| Crystal | Symmetry | Case | Functional | Result |
|---|---|---|---|---|
| ReMoS2Se2 | Cm, No. 8 | under biaxial strain of +1.6% in the (100) plane, other dimensions fixed | PBE+D3(BJ) | electronic density of states near the Fermi level (within about 0.2 eV) 0.470 states/eV per atom; E(ε) − E(0) 5.415 meV/atom; mean in-plane normal stress in the tension-positive convention 2.873 GPa |
| YLa | P-6m2, No. 187 | under biaxial strain of +1.2% in the (0001) plane | SCAN | electronic density of states near the Fermi level (within about 0.2 eV) 1.902 states/eV per atom; average band velocity magnitude at E_F 2.699 10⁵ m/s; E(ε) − E(0) 1.505 meV/atom; mean in-plane normal stress in the tension-positive convention 0.658 GPa |
| copper gallium disulfide | R-3m, No. 166 | under biaxial strain of +3% in the (0001) plane, other dimensions fixed | DFT (PBEsol) | electronic density of states near the Fermi level (within about 0.2 eV) 0.408 states/eV per atom; average band velocity magnitude at E_F 4.162 10⁵ m/s; E(ε) − E(0) 19.18 meV/atom; mean in-plane normal stress in the tension-positive convention 6.488 GPa |
| GaB2N2As | P3m1, No. 156 | in the unit cell of GaB2N2P | DFT-LDA | electronic density of states near the Fermi level (within about 0.2 eV) 0.052 states/eV per atom |
| HfTiCN | R3m, No. 160 | +3.6% uniaxial deformation along [1-100] | DFT-LDA | electronic density of states near the Fermi level (within about 0.2 eV) 0.318 states/eV per atom; average band velocity magnitude at E_F 6.174 10⁵ m/s |
| VZrSb2Cl2 | - | 2D slab | WC | electronic density of states near the Fermi level (within about 0.2 eV) 0.587 states/eV per atom |
| BaAs2 | P6/mmm, No. 191 | in the unit cell of BaSi2 | PBE+D3 | electronic density of states near the Fermi level (within about 0.2 eV) 0.317 states/eV per atom |
| ordered Hf0.5Ti0.5N | P-6m2, No. 187 | - | LDA (VWN) | electronic density of states near the Fermi level (within about 0.2 eV) 0.269 states/eV per atom; average band velocity magnitude at E_F 4.197 10⁵ m/s |